Calculated properties

With r²SCAN+rVV10, we obtain for Tl$_{3}$NdPm$_{2}$S$_{6}$ (space group C2/m) an occupied S 3p band center relative to the valence band maximum of -2.43 eV. With r²SCAN+rVV10, we obtain for Rb$_{2}$LiGdCl$_{6}$ (space group Fm-3m) an occupied Cl 3p band center relative to the valence band maximum of -1.16 eV. With r²SCAN+rVV10, we obtain for AgIn$_{3}$As$_{2}$S$_{2}$ (space group P-4m2) an occupied As 4s band center relative to the valence band maximum of -10.75 eV, an As 4p orbital occupancy per atom of 3.8, an occupied As 4p band center relative to the valence band maximum of -2.72 eV, a S 3p orbital occupancy per atom of 4.8 and an occupied S 3p band center relative to the valence band maximum of -3.10 eV. With r²SCAN+rVV10, we obtain for LiBa$_{4}$Pa$_{3}$S$_{12}$ (space group Im-3m) an occupied S 3p band center relative to the valence band maximum of -1.91 eV. Calculations on AgMg$_{2}$GaTe$_{4}$ (space group I-42m) with r²SCAN+rVV10 yield an occupied Te 5s band center relative to the valence band maximum of -10.70 eV, a Te 5p orbital occupancy per atom of 4.9 and an occupied Te 5p band center relative to the valence band maximum of -2.09 eV. Calculations on PmHTe (space group P-6m2) with r²SCAN yield an occupied Te 5p band center relative to the valence band maximum of -2.01 eV. With r²SCAN+rVV10, we obtain for Rb2ThSnTe4 (space group P2/m) an occupied Sn 5s band center relative to the valence band maximum of -5.46 eV, a Sn 5p orbital occupancy per atom of 1.8, a Te 5s orbital occupancy per atom of 1.7, an occupied Te 5s band center relative to the valence band maximum of -10.43 eV, a Te 5p orbital occupancy per atom of 4.7 and an occupied Te 5p band center relative to the valence band maximum of -1.96 eV. Calculations on Cs$_{2}$GeTe$_{2}$S (space group C2/m) with r²SCAN+rVV10 yield an occupied Te 5s band center relative to the valence band maximum of -9.75 eV, a Te 5p orbital occupancy per atom of 4.7, an occupied Te 5p band center relative to the valence band maximum of -0.93 eV, a S 3p orbital occupancy per atom of 4.7 and an occupied S 3p band center relative to the valence band maximum of -2.77 eV. Calculations on Rb2KAlCl6 (space group Fm-3m, cubic) with r²SCAN+rVV10 yield an occupied Cl 3p band center relative to the valence band maximum of -1.33 eV. Calculations on Ca$_{3}$In$_{2}$As$_{4}$ (space group C2/c) with r²SCAN+rVV10 yield an occupied As 4p band center relative to the valence band maximum of -2.32 eV. With r²SCAN+rVV10, we obtain for RbAgZrSe$_{3}$ (space group P2$_{1}$/m) an occupied Se 4p band center relative to the valence band maximum of -2.61 eV. Calculations on Ac$_{2}$Te$_{2}$S (space group Cmc2$_{1}$) with r²SCAN+rVV10 yield an occupied Te 5p band center relative to the valence band maximum of -1.39 eV, a S 3p orbital occupancy per atom of 4.6 and an occupied S 3p band center relative to the valence band maximum of -2.07 eV. With r²SCAN+rVV10, we obtain for RbLuMnSe$_{3}$ (space group Cmcm) an occupied Mn 3d band center relative to the valence band maximum of -2.47 eV, a Se 4p orbital occupancy per atom of 4.9 and an occupied Se 4p band center relative to the valence band maximum of -2.10 eV. Calculations on KCmS$_{4}$ (space group P4/nbm) with r²SCAN yield an occupied S 3p band center relative to the valence band maximum of -3.30 eV. With r²SCAN+rVV10, we obtain for Cs$_{2}$KTbCl$_{6}$ (space group Fm-3m) an occupied Cl 3p band center relative to the valence band maximum of -0.85 eV. Calculations on EuMg$_{2}$Bi$_{2}$ (space group P-3m1) with r²SCAN+rVV10 yield an occupied Bi 6p band center relative to the valence band maximum of -2.75 eV. With r²SCAN+rVV10, we obtain for LiAgPbI$_{4}$ (space group Imma) an occupied I 5p band center relative to the valence band maximum of -1.72 eV. With r²SCAN+rVV10, we obtain for K$_{2}$SnS$_{2}$ (space group P2$_{1}$/c) an occupied S 3p band center relative to the valence band maximum of -1.93 eV. With r²SCAN+rVV10, we obtain for CaLa$_{2}$Te$_{4}$ (space group P2/m) an occupied Te 5p band center relative to the valence band maximum of -1.61 eV. With r²SCAN+rVV10, we obtain for Ba$_{2}$AgAlS$_{4}$ (space group P2$_{1}$/c) an occupied S 3p band center relative to the valence band maximum of -1.92 eV. Calculations on Ruddlesden–Popper Cs$_{2}$SnI$_{4}$ with r²SCAN+rVV10 yield an occupied I 5p band center relative to the valence band maximum of -2.62 eV. Calculations on CuMgPuSe$_{3}$ (space group P2$_{1}$/m) with r²SCAN yield an occupied Se 4p band center relative to the valence band maximum of -3.26 eV. With r²SCAN+rVV10, we obtain for LaSBr (space group P2$_{1}$/c) an occupied Br 4p band center relative to the valence band maximum of -2.26 eV. With r²SCAN+rVV10, we obtain for AcTeBr (space group Pnma) an occupied Te 5p band center relative to the valence band maximum of -1.41 eV, a Br 4p orbital occupancy per atom of 5.2 and an occupied Br 4p band center relative to the valence band maximum of -3.91 eV.